a bilayer of α-In2Se3-type Ga2Se3 (fourfold side down) midway between AbBcA BaAcB and AbBcA CbBaC stacking, sites lettered from the bottom, anions in capitals
functional: rev-vdW-DF2
remark: not checked against measurements; rough, as the gap is nearly or fully closed
change in electrostatic potential from the bottom vacuum to the top vacuum: -1963.0 mV

gallium zinc oxide (amorphous, 2 Ga per 1 Zn), Ga atom (neighbours O at 1.83, 1.84, 1.86 and 1.92 Å; nearest metal Zn at 2.95 Å; 2.43 Å from the defect) at interstitial H (charge +1; as a hydroxyl; nearest metals Ga at 2.4 Å, Zn at 2.5 Å, Ga at 2.7 Å, Ga at 2.8 Å and Zn at 2.8 Å)
functional: HSE06 ΔSCF on r2SCAN geometries
remark: not checked against measurements; a learned potential made the glass; without the cell's charged background, about 0.2 eV higher per unit of positive charge
XPS chemical shift ΔE_b of the Ga 2p level relative to its mean in the defect-free film: 0.65 eV

monoclinic (P21/c) Hf0.5Zr0.5O2 with Se on 3.12% of the anion sites, fully relaxed, single Hf16Zr16O62Se2 SQS
functional: LDA
remark: not checked against measurements
calculated bandgap (counting any defect levels): 2.00 eV

gas-phase dissociative ionization e⁻ + GeH(OMe)3 → Ge(OMe)3⁺ + H + 2 e⁻
functional: B2GP-PLYP-D3(BJ)//ωB97X-D3(BJ)
remark: not checked against measurements
0 K thermochemical limit for the reaction: 10.40 eV

4H-SiC in P6_3mc, Si(C)–F(i) complex, 4H polytype, charge +1, Cs symmetry, atom: the defect's Si, with 1 F and 3 Si as neighbours
functional: r2SCAN
Einstein wavenumber ν̃_E in the stiffest direction with the remaining atoms held fixed: 577 cm⁻¹
Einstein-oscillator wavenumber ν̃_E for one atom vibrating along its second-stiffest axis in an otherwise rigid lattice: 554 cm⁻¹
single-atom vibrational frequency in the softest direction with all other atoms frozen: 458 cm⁻¹

short-circuited MoSi2(001)/HfO2(001)/MoSi2(001) capacitor with a ferroelectric Pca2_1 film and Si-terminated electrodes, 8 cation planes thick, tetragonal MoSi2 strained to fit the film, abrupt single-domain model, polarization counted from cubic fluorite
functional: PBEsol on r2SCAN+rVV10 geometries
remark: not checked against measurements
out-of-plane electric field in the film (negative when opposite to the polarization): 3.6 MV/cm

one HF molecule on free-standing monolayer 1H-WS2 with two S vacancies, one in each face and as close as they can be, dissociated and chemisorbed
functional: r2SCAN+rVV10
remark: one such state, which may not be the lowest
center-of-mass distance from the midplane of the sheet: 1.20 Å
lateral center-of-mass offset from the defect center: 0.02 Å
Bader charge of the molecule's atoms together: -1.10 e
distance between the closest pair of molecule H and sheet W atoms: 1.85 Å
distance between the closest pair of molecule F and sheet W atoms: 2.18 Å
F-H distance between the molecule's formerly bonded atoms: 2.284 Å

WO(OH)Cl2* + H* → WOCl2* + H2O* on Si-terminated tetragonal WSi2(112)
functional: harmonic transition-state theory on r2SCAN+rVV10//rev-vdW-DF2
remark: the same calculation in rev-vdW-DF2 missed its lab check on barriers; the saddle is only one stage's, and another may be higher; DFT didn't follow the whole path
base-10 logarithm of the per-site reverse rate constant in s⁻¹ at 300 °C and unit coverages: -0.8

clean TiN(100), reaction benzaldehyde → C7H6O* (in which its C bonds to the surface's N), surface cell area 1.16 nm², p = 10 Pa
functional: transition-state theory on optB88-vdW//r2SCAN+rVV10
remark: r2SCAN+rVV10 missed its lab check on sticking probabilities
log k (base 10, k in s⁻¹) for the surface reaction from the adsorbed state at 250 °C: 3.7

SiO2 on Si0.75Ge0.25(110) strained to Si, Si dangling bond (backed by three Si, a centre of the Pb family) near the interface, 0.7 Å into the Si0.75Ge0.25 from interface 2, total charge +1, reaction: Si-H + H on an anion → bare Si + H2
functional: r2SCAN + harmonic transition-state theory
remark: one path at one site in one model; the H2 is bound to the site; only H's modes are counted; no tunnelling; the same calculation in HSE06 missed its lab check
forward H/D kinetic isotope effect at 125 °C: 3.6
forward H/D kinetic isotope effect at 400 °C: 2.3

MoSi2 in I4/mmm, Ag migration by the vacancy mechanism, on Si's site, paired with a vacancy of Si
functional: optB86b-vdW on r2SCAN geometries
remark: not checked against measurements; activation energies built on it missed their lab check
migration energy in the (001) plane: 0.60 eV
E_m (3D), upper bound: 1.58 eV
E_saddle,max (solute hops) − E_min (solute–vacancy pair): 0.13 eV

CH3C(CH)NCCH2 adspecies on the Si termination of CoSi2(111)
functional: rev-vdW-DF2
shortest C-Si distance (adsorbate C, surface Si): 1.92 Å
shortest C-Co distance (adsorbate C, surface Co): 2.01 Å
shortest N-Si distance (adsorbate N, surface Si): 1.87 Å
d_max(C-C) within the adsorbate: 1.50 Å
d_max(C-N) within the adsorbate: 1.44 Å